DFT results

Q: What does rev-vdW-DF2 give for the reaction Ni(CH3CH(CH2)NC(CH3)NCH(CH3)CH3)* → Ni* + CH3CH(CH2)NC(CH3)NCH(CH3)CH3* on Ni/Si-terminated NiSi(010) (axes b < a < c) (remark: the barrier may be too low, as DFT didn't follow the whole path)?
A: The Ni-N distance in the transition state (breaking bond) is 2.59 Å, the magnitude of the transition state's imaginary frequency (rigid slab) is 52 cm-1, the net Bader charge on the adsorbate in the transition state is -1.48 e and the zero-point correction to the forward barrier is -0.01 eV.